r2SCAN predicts that a (111) slab of O₆Pb₄Ti (space group Cc, #9) has a γ_surf of 0.24 J m-2.
r2SCAN gives a (021) slab of C₄WZr₃ (space group Cmmm, #65) a γ_surf of 1.48 J m-2.
r2SCAN+rVV10 predicts that a (201) slab of NdSe₃Tl₃ (space group P2₁/m, #11) has a γ_surf of 0.23 J m-2.
HSE06 predicts that La₂O₅Pd₂ (space group P4₂/m, #84) has a calculated energy band gap of 2.90 eV.
LDA predicts that AgCu₄Lu (space group F4̄3m, #216) has a volume of 13.6 Å³ per atom.
r2SCAN predicts that LiY2Br3 (space group I4/mmm) has a total magnetic moment per atom of 0.00 μB per atom.
r2SCAN predicts that Ag₅Mg₃ (space group P4̄m2, #115) has a shear elastic modulus of 23 GPa and a modulus of elasticity of 64 GPa.
HSE06 gives Fe₃Lu₂O₇ (space group Pnnm, #58) a calculated energy band gap of 0.85 eV.